When SmPdSb (P63/mmc) is calculated with r2SCAN, the real permittivity ε′ at 633 nm is 5.1 and the imaginary part of the dielectric function at 633 nm is 20. When Cu₅Sb₂ (Ibam) is calculated with r2SCAN, the unscreened intraband plasma energy is 5.03 eV, the smallest principal Drude plasma energy ħω_p is 4.90 eV, the first (lowest) plasmon energy is 14.88 eV, the solar-weighted absorptance of an optically thick sample is 36 %, the visible light transmittance of a 10 nm film is 16 % and the width of the photon-energy range with hyperbolic dispersion is 0.00 eV. When ordered Ba₀.₅Sr₀.₅LaSe₂ (P2/m) is calculated with r2SCAN+rVV10, the E_form is -2.3 eV atom⁻¹. When YScSbSe (R3m) is calculated with r2SCAN+rVV10, the calculated band gap is 0.0 eV.